crystal; space group; functional; result
LiFeF4; I41md; HSE06; "calculated smallest direct band-gap energy E_g,dir 5.21 eV; theoretical density 3.52 g/cm3"
ThNi9Si4; I4/mcm; r²SCAN; net magnetic moment μ 0.00 μB/atom